First-principles data

When Ga substituting for Hf (GaHf) in monoclinic HfO$_4$Zr (Pc, no. 7) (polar orthorhombic phase, Hf and Zr in alternate (001) planes, charge +1, spin 1, about C1 symmetry, nucleus: O with 2 Hf at 2.09 to 2.19 Å, 1 Zr at 2.24 Å and 1 O at 2.26 Å, 5.03 Å from the atom with the most spin) is calculated with DD-PBE0 on HSE06 geometries (remark: a lower, rearranged state exists), the ¹⁷O isotropic hyperfine coupling constant is -27.7 MHz, the anisotropic ¹⁷O hyperfine coupling constant b (A∥ = a + 2b) is -30.5 MHz, the C$_Q$(¹⁷O) is -5.06 MHz and the spin-up minus spin-down electron count in the atom's Voronoi cell is 0.374 electrons.

When an Ir interstitial ($\mathrm{Ir_{i}}$) in low quartz (O$_2$Si) (charge +1, spin 1, about C2 symmetry, nucleus: O with 2 Si at 1.63 Å, 2.67 Å from the atom with the most spin, mean of 2 alike) is calculated with DD-PBE0 on HSE06 geometries, the ¹⁷O isotropic hyperfine coupling constant is -19.0 MHz, the anisotropic ¹⁷O hyperfine coupling constant b (A∥ = a + 2b) is -4.14 MHz, the C$_Q$(¹⁷O) is -5.50 MHz and the spin-up minus spin-down electron count in the atom's Voronoi cell is 0.060 electrons.

When the Al–H complex ($\mathrm{Al_{Si}}$–$\mathrm{H_{i}}$) in sinoite (N$_2$OSi$_2$) (charge -1, spin 1/2, about C1 symmetry, nucleus: O with 2 Si at 1.62 Å, 2.39 Å from the atom with the most spin) is calculated with r²SCAN on HSE06 geometries (remark: this charge is never the stable one; in a test radical the isotropic part was over 25% off the all-electron value), the ¹⁷O isotropic hyperfine coupling constant is -24.6 MHz and the anisotropic ¹⁷O hyperfine coupling constant b (A∥ = a + 2b) is -5.45 MHz.

When Co on Hf's site in monoclinic HfO2 (P21/c) (charge +2, spin 3/2, about C1 symmetry, nucleus: O with 1 Co at 1.93 Å and 3 Hf at 2.22 to 2.67 Å, 1.93 Å from the atom with the most spin) is calculated with DD-PBE0 on HSE06 geometries (remark: a lower, rearranged state exists; the ground state is unsure), the ¹⁷O isotropic hyperfine coupling constant is -7.86 MHz, the anisotropic ¹⁷O hyperfine coupling constant b (A∥ = a + 2b) is -7.53 MHz, the C$_Q$(¹⁷O) is -4.55 MHz and the spin-up minus spin-down electron count in the atom's Voronoi cell is 0.134 electrons.

When Pt substituting for Ga (PtGa) in monoclinic GaInO$_4$Zn (P2/m, no. 10) (Ga and Zn ordered in rows, charge +2, spin 1/2, about C1 symmetry, nucleus: O with 1 Pt at 1.91 Å, 1 Ga at 1.93 Å and 1 Zn at 2.13 Å, 1.91 Å from the atom with the most spin) is calculated with PBEsol on HSE06 geometries, the ¹⁷O isotropic hyperfine coupling constant is -31.7 MHz, the anisotropic ¹⁷O hyperfine coupling constant b (A∥ = a + 2b) is -19.6 MHz, the C$_Q$(¹⁷O) is 9.20 MHz and the spin-up minus spin-down electron count in the atom's Voronoi cell is 0.118 electrons.

We ran HSE06 on an O vacancy (VO) in theta-Al$_2$O$_3$ (charge +1, spin 1/2, on the O site with 3 Al at a mean 1.83 Å, about Cs symmetry, nucleus: O with 4 Al at 1.77 to 1.99 Å, 1.77 Å from the atom with the most spin) (remark: this charge is never the stable one) and found that its ¹⁷O isotropic hyperfine coupling constant is -14.8 MHz, its anisotropic ¹⁷O hyperfine coupling constant b (A∥ = a + 2b) is -3.02 MHz, its C$_Q$(¹⁷O) is -1.19 MHz, its quadrupolar asymmetry parameter η$_Q$ is 0.17, its spin-up minus spin-down electron count in the atom's Voronoi cell is 0.017 electrons and its N$_s$↑ − N$_s$↓ in the atom's PAW sphere is 0.002 electrons.

We ran HSE06 on the N–H complex ($\mathrm{N_{O}}$–$\mathrm{H_{i}}$) in anatase (O$_2$Ti) (charge +1, spin 1/2, about Cs symmetry, nucleus: O with 3 Ti at 1.94 to 1.96 Å, 2.9 Å from the atom with the most spin, mean of 2 alike) (remark: this charge is never the stable one) and found that its ¹⁷O isotropic hyperfine coupling constant is -5.63 MHz, its anisotropic ¹⁷O hyperfine coupling constant b (A∥ = a + 2b) is -4.72 MHz, its C$_Q$(¹⁷O) is -1.34 MHz, its quadrupolar asymmetry parameter η$_Q$ is 0.77, its spin-up minus spin-down electron count in the atom's Voronoi cell is 0.027 electrons and its N$_s$↑ − N$_s$↓ in the atom's PAW sphere is 0.001 electrons.

We ran DD-PBE0 on HSE06 geometries on the F–N complex (FO–NO) in zincite (OZn) (charge +1, spin 1/2, about Cs symmetry, nucleus: O with 4 Zn at 1.97 to 1.99 Å, 3.16 Å from the atom with the most spin, mean of 2 alike) and found that its ¹⁷O isotropic hyperfine coupling constant is -12.1 MHz, its anisotropic ¹⁷O hyperfine coupling constant b (A∥ = a + 2b) is -8.46 MHz, its C$_Q$(¹⁷O) is -0.89 MHz and its spin-up minus spin-down electron count in the atom's Voronoi cell is 0.048 electrons.

When interstitial O in hexagonal La2O3 (P-3m1) (charge +1, spin 1/2, about Ci symmetry, nucleus: O with 1 O at 1.32 Å and 3 La at 2.55 to 2.60 Å, part of the defect and with the most spin, mean of 2 alike) is calculated with PBEsol on HSE06 geometries (remark: this charge is never the stable one), the ¹⁷O isotropic hyperfine coupling constant is -15.4 MHz, the anisotropic ¹⁷O hyperfine coupling constant b (A∥ = a + 2b) is -56.8 MHz and the spin-up minus spin-down electron count in the atom's Voronoi cell is 0.329 electrons.

We ran PBEsol on HSE06 geometries on N on O's site in bixbyite In2O3 (Ia-3) (charge 0, spin 1/2, about C1 symmetry, nucleus: O with 4 In at 2.15 to 2.25 Å, 2.89 Å from the atom with the most spin) and found that its ¹⁷O isotropic hyperfine coupling constant is -3.33 MHz, its anisotropic ¹⁷O hyperfine coupling constant b (A∥ = a + 2b) is -7.40 MHz, its C$_Q$(¹⁷O) is 2.29 MHz and its spin-up minus spin-down electron count in the atom's Voronoi cell is 0.043 electrons.

We ran HSE06 on a Ti vacancy (VTi) in tetragonal O$_3$SrTi (charge -3, spin 1/2, about C1 symmetry, nucleus: O with 2 Ti at 1.90 to 2.06 Å and 3 Sr at 2.68 to 2.83 Å, 5.12 Å from the atom with the most spin) (remark: this charge is never the stable one; some of the distortion may be the host's own) and found that its ¹⁷O isotropic hyperfine coupling constant is -3.12 MHz, its anisotropic ¹⁷O hyperfine coupling constant b (A∥ = a + 2b) is -3.03 MHz, its C$_Q$(¹⁷O) is -1.02 MHz, its quadrupolar asymmetry parameter η$_Q$ is 0.61, its spin-up minus spin-down electron count in the atom's Voronoi cell is 0.018 electrons and its N$_s$↑ − N$_s$↓ in the atom's PAW sphere is 0.001 electrons.

We ran DD-PBE0 on HSE06 geometries on Cu substituting for Zr (CuZr) in monoclinic O$_2$Zr (charge +2, spin 3/2, about C1 symmetry, nucleus: O with 3 Zr at 2.08 to 2.16 Å, 6.09 Å from the atom with the most spin) (remark: a lower, rearranged state exists; the ground state is unsure) and found that its ¹⁷O isotropic hyperfine coupling constant is -2.86 MHz, its anisotropic ¹⁷O hyperfine coupling constant b (A∥ = a + 2b) is -3.11 MHz, its C$_Q$(¹⁷O) is -1.47 MHz and its spin-up minus spin-down electron count in the atom's Voronoi cell is 0.054 electrons.

When the N–N complex (NO–NO) in monoclinic Ga$_2$O$_3$ (charge +1, spin 1/2, on the O site with 3 Ga at a mean 1.87 Å and the O site with 3 Ga at a mean 1.87 Å, about C2h symmetry, nucleus: O with 4 Ga at 1.87 to 2.08 Å, 2.7 Å from the atom with the most spin, mean of 4 alike) is calculated with DD-PBE0 on HSE06 geometries (remark: this charge is never the stable one), the ¹⁷O isotropic hyperfine coupling constant is 2.10 MHz, the anisotropic ¹⁷O hyperfine coupling constant b (A∥ = a + 2b) is -3.76 MHz, the C$_Q$(¹⁷O) is -2.35 MHz and the spin-up minus spin-down electron count in the atom's Voronoi cell is 0.018 electrons.

We ran r²SCAN on HSE06 geometries on Fe substituting for Sn (FeSn) in cassiterite (O$_2$Sn) (charge -1, spin 5/2, about D2h symmetry, nucleus: O with 2 Sn at 2.03 to 2.04 Å and 1 Fe at 2.04 Å, 2.04 Å from the atom with the most spin, mean of 4 alike) (remark: in a test radical the isotropic part was over 25% off the all-electron value) and found that its ¹⁷O isotropic hyperfine coupling constant is -13.8 MHz and its anisotropic ¹⁷O hyperfine coupling constant b (A∥ = a + 2b) is -2.39 MHz.